Calculated properties

Formula & Space group & Method & Remark & Total energy with respect to the Cmmm structure [meV atom⁻¹] \\
\hline
tantalum(V) oxide & I4/mmm & RPBE & - & 76.78 \\
TaW & R$\bar{3}$m & PET-MAD-S 1.6 (machine-learned potential) & - & 445.0 \\
VSi & F-43m & PBE+D2 & doubtful: it includes the strain energy of another functional's geometry & 1413 \\
CsCl-type CoFe & - & PBE+rVV10L & doubtful: it includes the strain energy of another functional's geometry & -86.01 \\
BiTaO4 & I41/amd & MACE-MPA-0 (machine-learned potential) & - & 22.51 \\
L12 CoNi$_3$ & Pm$\bar{3}$m & EAM (force field) & - & 0.02 \\
ordered Mg$_{0.75}$Zn$_{0.25}$O & P4/mmm & MACE-MPA-0 (machine-learned potential) & - & 4.56 \\
AuIn & Pm$\bar{3}$m & rSCAN & doubtful: it includes the strain energy of another functional's geometry & 34.55 \\
AuAl & Pm$\bar{3}$m & AM05 & doubtful: it includes the strain energy of another functional's geometry & 8.07 \\
PbBi & P-6m2 & PET-OMAD-S (machine-learned potential) & - & 13.91 \\
CdIn & P$\bar{6}$m2 & PBEsol+D3 & doubtful: it includes the strain energy of another functional's geometry & 4.85 \\
Nb2O5 & I4/mmm & GGA-PBEsol & - & 121.2 \\